Within DFT-LDA, ZrSn3Te8 (R-3m) is found to have a ΔE<sub>f</sub> of -0.3 eV atom⁻¹.